Calculated properties

We ran r2SCAN+rVV10 on triclinic Ag16 Hg7 Se32 Sn8 W1 (space group P1) and found that its magnetic moment is 0.00 Bohr magnetons per atom.
We ran DD-r2SCANH with spin-orbit coupling on CdRh2O4 (space group Fd-3m) and found that its DD-r2SCANH minimum direct gap minus fundamental gap is 0.00 eV.
When hexagonal C1 Ta2 Zn1 (0001) (space group P6_3/mmc) is calculated with DFT (r2SCAN), the γ_surf is 1.96 J m⁻².
We ran DFT (r2SCAN) on cubic Pd1 Sc1 Zn2 (space group Fm-3m) and found that its ΔH_f is -0.56 eV atom⁻¹.
When triclinic Ba16 Co15 O48 Pb1 (space group P-1) is calculated with r2SCAN+U, the theoretical density is 6.18 g/cm³ and the ΔE vs. competing phases is 23 meV per atom.
When cubic Mo1 Re2 Ti1 (space group Fm-3m) is calculated with DFT (r2SCAN), the theoretical density is 14.23 g/cm³, the ΔE vs. competing phases is -30 meV per atom, the E_coh is 6.69 eV atom⁻¹ and the density of states at the Fermi level is 0.32 per eV per atom.
When triclinic Ag16 Al8 In8 O1 Se31 (space group P1) is calculated with DFT (r2SCAN), the ΔH_f is -0.66 eV atom⁻¹.
When monoclinic Ge1 Lu2 O5 (space group C2/c) is calculated with hybrid DFT (HSE06), the theoretical min. direct gap is 5.49 eV, the theoretical E_gap with SO coupling is 5.48 eV, the theoretical density is 7.53 g/cm³ and the ΔE vs. competing phases is 7 meV per atom.
We ran DFT (r2SCAN) on orthorhombic B3 Nb1 Zr1 (space group Cmcm) and found that its elongation of the equilibrium crystal habit is 1.03, its particle flatness (Wulff model) is 1.01, its surface area fraction of the dominant form on the equilibrium crystal shape is 35 %, its Wulff-averaged surface energy is 3.094 J m⁻², its nanoparticle formation energy (size 5 nm) is -0.689 eV atom⁻¹ and its particle sphericity from the Wulff construction is 0.94.
When TlBi3O4Cl2 (space group P4/mmm) is calculated with hybrid DFT (HSE06), the theoretical min. direct gap is 2.49 eV.
We ran DD-r2SCANH with spin-orbit coupling on AgHgS (space group P21/c) and found that its DD-r2SCANH minimum direct gap minus fundamental gap is 0.14 eV.
We ran r2SCAN+rVV10, against HSE06's band edges on Ga on Ge's site in Ge4SeS3 (space group P-1) and found that its acceptor CTL w.r.t. VBM is 0.55 eV and its trap depth of the deepest defect level, relative to the nearest band edge is 0.55 eV.